{"compound": "a single Cu adatom on monolayer 1T-SnS2", "system": "unreacted with the surface", "method": "HSE06+D3(BJ)//r2SCAN+rVV10", "remark": "the same calculation in r2SCAN+rVV10 missed its lab check", "adatom binding energy Eb, free-atom reference (positive = bound) [eV]": 2.67}
{"compound": "Pt monomer on monolayer WSe2", "system": "unreacted adsorbed state", "method": "HSE06+D3(BJ)//r2SCAN+rVV10", "remark": "the same calculation in r2SCAN+rVV10 missed its lab check", "adatom binding energy Eb, free-atom reference (positive = bound) [eV]": 2.69}
{"compound": "individual zinc atom adsorbed on Si(111) whose outermost atoms are each terminated by one hydrogen atom", "system": "unreacted adsorbed state", "method": "rev-vdW-DF2", "remark": "the same calculation in r2SCAN+rVV10 missed its lab check", "adatom binding energy Eb, free-atom reference (positive = bound) [eV]": 0.10}
{"compound": "single Ti adatom on bare wurtzite ZnO(10-10)", "system": "incl. any reaction with the surface", "method": "PBEsol", "remark": "the same calculation in r2SCAN+rVV10 missed its lab check; it reacts with the surface, and a lower structure may well be missing", "adatom binding energy Eb, free-atom reference (positive = bound) [eV]": 7.59}
{"compound": "lone Ti adatom on TiN(111) with O filling all the sites that the next N layer would occupy", "system": "unreacted adsorbed state", "method": "PBEsol", "remark": "the same calculation in r2SCAN+rVV10 missed its lab check; an idealized termination", "adatom binding energy Eb, free-atom reference (positive = bound) [eV]": 6.33}
{"compound": "lone Ta ad-atom on Ru(0001)", "system": "unreacted adsorbed state", "method": "r2SCAN+rVV10", "remark": "this method missed its lab check", "adatom binding energy Eb, free-atom reference (positive = bound) [eV]": 8.05}
{"compound": "single Ti adatom on 4H-SiC(0001), with one H on each top Si atom", "system": "incl. any reaction with the surface", "method": "PBEsol", "remark": "the same calculation in r2SCAN+rVV10 missed its lab check; it reacts with the surface, and a lower structure may well be missing", "adatom binding energy Eb, free-atom reference (positive = bound) [eV]": 2.46}
{"compound": "single Cu adatom on θ-TaN(0001), with a full layer of NH in the places of the next N", "system": "unreacted adsorbed state", "method": "PBEsol", "remark": "the same calculation in r2SCAN+rVV10 missed its lab check; an idealized termination", "adatom binding energy Eb, free-atom reference (positive = bound) [eV]": 2.02}
{"compound": "lone In ad-atom on Cu(111)", "system": "unreacted adsorbed state", "method": "RPBE", "remark": "the same calculation in r2SCAN+rVV10 missed its lab check", "adatom binding energy Eb, free-atom reference (positive = bound) [eV]": 2.17}
{"compound": "isolated Al atom on pristine Pnma-NiSi(010) (b < a, c)", "system": "incl. any reaction with the surface", "method": "RPBE", "remark": "the same calculation in r2SCAN+rVV10 missed its lab check; may include a change of the surface itself; it reacts with the surface, and a lower structure may well be missing; the thin slab distorts; the surface is metastable, as it has a lower form", "adatom binding energy Eb, free-atom reference (positive = bound) [eV]": 3.80}
{"compound": "isolated Ni atom adsorbed on the clean α-Al2O3(0001) surface", "system": "unreacted adsorbed state", "method": "rev-vdW-DF2", "remark": "the same calculation in r2SCAN+rVV10 missed its lab check; the program warned about an electronic state", "adatom binding energy Eb, free-atom reference (positive = bound) [eV]": 1.77}
{"compound": "lone aluminum adatom on Al(111)", "system": "unreacted adsorbed state", "method": "r2SCAN+rVV10", "remark": "this method missed its lab check", "adatom binding energy Eb, free-atom reference (positive = bound) [eV]": 2.87}
{"compound": "isolated Ir atom adsorbed on the clean α-MoO3(010) surface", "system": "unreacted adsorbed state", "method": "PBEsol", "remark": "the same calculation in r2SCAN+rVV10 missed its lab check", "adatom binding energy Eb, free-atom reference (positive = bound) [eV]": 5.09}
{"compound": "lone iridium adatom on Ir(111)", "system": "unreacted adsorbed state", "method": "RPBE", "remark": "the same calculation in r2SCAN+rVV10 missed its lab check", "adatom binding energy Eb, free-atom reference (positive = bound) [eV]": 4.72}
{"compound": "Ag monomer on monolayer MoS2", "system": "unreacted adsorbed state", "method": "r2SCAN+rVV10", "remark": "this method missed its lab check", "adatom binding energy Eb, free-atom reference (positive = bound) [eV]": 0.86}
{"compound": "single Ta adatom on monolayer h-BN", "system": "unreacted adsorbed state", "method": "PBEsol", "remark": "the same calculation in r2SCAN+rVV10 missed its lab check", "adatom binding energy Eb, free-atom reference (positive = bound) [eV]": 0.96}
{"compound": "a single Cu adatom on bare β-Si3N4(0001)", "system": "unreacted with the surface", "method": "rev-vdW-DF2", "remark": "the same calculation in r2SCAN+rVV10 missed its lab check; the surface is metastable, as it has a lower form", "adatom binding energy Eb, free-atom reference (positive = bound) [eV]": 3.12}
{"compound": "Ti monomer on bare MgO(100)", "system": "unreacted adsorbed state", "method": "HSE06+D3(BJ)//r2SCAN+rVV10", "remark": "the same calculation in r2SCAN+rVV10 missed its lab check", "adatom binding energy Eb, free-atom reference (positive = bound) [eV]": 1.77}
{"compound": "a single Au adatom on bare AlN(10-10)", "system": "unreacted with the surface", "method": "rev-vdW-DF2", "remark": "the same calculation in r2SCAN+rVV10 missed its lab check", "adatom binding energy Eb, free-atom reference (positive = bound) [eV]": 2.14}
{"compound": "lone Ir ad-atom on Ta(110)", "system": "unreacted adsorbed state", "method": "r2SCAN+rVV10", "remark": "this method missed its lab check", "adatom binding energy Eb, free-atom reference (positive = bound) [eV]": 8.43}
{"compound": "Mo monomer on bare GaAs(110)", "system": "incl. any reaction with the surface", "method": "PBEsol", "remark": "the same calculation in r2SCAN+rVV10 missed its lab check; it reacts with the surface, and a lower structure may well be missing", "adatom binding energy Eb, free-atom reference (positive = bound) [eV]": 3.81}
{"compound": "a single Mo adatom on W(110), with half a layer of O in threefold hollows (2×1)", "system": "including any reaction with the surface", "method": "RPBE", "remark": "the same calculation in r2SCAN+rVV10 missed its lab check; it reacts with the surface, and a lower structure may well be missing", "adatom binding energy Eb, free-atom reference (positive = bound) [eV]": 3.39}
{"compound": "Cu monomer on bare RuAl(110)", "system": "unreacted adsorbed state", "method": "r2SCAN+rVV10", "remark": "this method missed its lab check; the program warned about an electronic state; the slab's magnetism may be an artefact", "adatom binding energy Eb, free-atom reference (positive = bound) [eV]": 3.47}
{"compound": "isolated In adatom on graphene", "system": "unreacted adsorbed state", "method": "PBEsol", "remark": "the same calculation in r2SCAN+rVV10 missed its lab check", "adatom binding energy Eb, free-atom reference (positive = bound) [eV]": 0.96}